clean NiSi(010) (Pnma setting, b the shortest axis), surface Ni atom (bonded to 6 Si, and to Ti of the adsorbate; 1.5 Å below the adsorbate-free surface's top heavy atom; one of 2 alike) beside intact adsorbed TiI4, surface coverage 0.89 nm⁻²
functional: r2SCAN ΔSCF on r2SCAN+rVV10 geometries
remark: its lab check passed, but had no case like this; the thin slab distorts; the surface is metastable, as it has a lower form; partly dissociated, with a bond stretched by over 18%; its calibration, in a metal, may not carry over; at best metastable, as a reacted form is lower
Ni 2p3/2 core-level binding energy relative to E_F (calibrated against one experimental peak): 853.31 eV